DFT results

When Fe8Si (I4/mmm) is calculated with DFT (r2SCAN), the states at the Fermi level per eV per atom of its element (Fe 3d) is 0.53 and the states at the Fermi level per eV per atom of its element (Si 3p) is 0.28.